Calculations on H₂O₂ adsorbed on hydroxylated α-quartz SiO₂(0001) with 9.7 geminal OH groups per nm² (coverage 0.70 per nm², intact) with rev-vdW-DF2//r2SCAN+rVV10 (remark: the same calculation in r2SCAN+rVV10 missed its lab check) yield an adsorption energy (negative if bound) of -0.56 eV.